Simulation summary

With GFN1-xTB (tight binding), we obtain for NbTiSSe3 in P3m1 (remark: doubtful: it relaxed to a cell whose proportions differ from the given one's by over 8%; without LO-TO splitting) a highest optical phonon frequency at Γ of 319 1/cm. Calculations on TaV2MoO6 in R3 (5 GPa) with r2SCAN (remark: doubtful; without LO-TO splitting) yield a highest optical phonon frequency at Γ of 706 1/cm. With PET-OMat-S (machine-learned potential), we obtain for Hf2ZnN in R-3m ((0001) plane strained biaxially by -2.4%) (remark: without LO-TO splitting) a highest optical phonon frequency at Γ of 549 1/cm. Calculations on FePtNi2 in P4/mmm with SevenNet-0 (machine-learned potential) (remark: without LO-TO splitting) yield a highest optical phonon frequency at Γ of 200 1/cm. With PET-OMat-S (machine-learned potential), we obtain for Ag2ZnSnSTe3 in Cm (remark: without LO-TO splitting) a highest optical phonon frequency at Γ of 264 1/cm. Calculations on RbRhS2 in R-3m with LDA (remark: without LO-TO splitting) yield a highest optical phonon frequency at Γ of 337 1/cm. With HSE06, we obtain for KAu2PSe4 in I222 (1.5 GPa) (remark: without LO-TO splitting) a highest optical phonon frequency at Γ of 445 1/cm. With HSE06, we obtain for Cu5Ga in Cmmm (remark: without LO-TO splitting) a highest optical phonon frequency at Γ of 221 1/cm. With PET-MAD-S 1.6 (machine-learned potential), we obtain for NaCaLaF6 in P3 (remark: without LO-TO splitting) a highest optical phonon frequency at Γ of 407 1/cm. With r2SCAN, we obtain for CaAg2In in Fm-3m (at 4.5 GPa) (remark: without LO-TO splitting) a highest optical phonon frequency at Γ of 218 1/cm. With PBEsol, we obtain for LiGaS2 in P-4m2 (with the lattice vectors of LiInS2) (remark: without LO-TO splitting) a highest optical phonon frequency at Γ of 321 1/cm. Calculations on NiPtAg2O4 in P2/m (+3% uniaxial strain along [010]) with PBEsol (remark: without LO-TO splitting) yield a highest optical phonon frequency at Γ of 667 1/cm. With r²SCAN+D3(BJ)-ATM, we obtain for K2TlInO4 in P2/m (remark: without LO-TO splitting) a highest optical phonon frequency at Γ of 476 1/cm. Calculations on Sc2GaAlN4 in P3m1 with r2SCAN (remark: without LO-TO splitting) yield a highest optical phonon frequency at Γ of 762 1/cm. Calculations on Ba2SrNb2O8 in R-3m (with the lattice vectors of Ba2SrV2O8) with r2SCAN (remark: without LO-TO splitting) yield a highest optical phonon frequency at Γ of 911 1/cm. With r2SCAN, we obtain for Ba2CdB2O6 in C2/m (remark: without LO-TO splitting) a highest optical phonon frequency at Γ of 1230 1/cm.